OH adsorbate on the clean (100) surface of nickel, molecular adsorption, coverage 1.04 nm⁻²; RPBE; shortest bond from adsorbate O to surface Ni: 2.15 Å